Calculated properties

| Formula | Case | Functional | Remark | Integrated spin magnetization in the atom's Voronoi volume [electrons] |
|---|---|---|---|---|
| diamond cubic elemental silicon | interstitial Y atom, charge 0, spin 3/2, about Td symmetry, nucleus: Si with 4 Si at 2.33 to 2.50 Å and 1 Y at 2.84 Å, 2.84 Å from the atom with the most spin, mean of 6 alike | PBEsol on HSE06 geometries | the ground state is unsure; probably depends on the cell's size | 0.110 |
| monoclinic hafnium dioxide | C replacing O, charge +3, spin 1/2, on the O site with 3 Hf at a mean 2.08 Å, about C1 symmetry, nucleus: Hf with 6 O at 2.02 to 2.28 Å and 1 C at 2.45 Å, 2.45 Å from the atom with the most spin | DD-PBE0 on HSE06 geometries | - | 0.051 |